DFT results

Formula	Symmetry	Functional	Theoretical density [g/cc]	Energy relative to competing phases [meV per atom]	Cohesive energy (E_coh) [eV atom⁻¹]	N(EF) [per eV per atom]
yttrium rhodium silicide YRh3Si2	Cccm, No. 66	r2SCAN+rVV10	8.05	17	6.35	0.21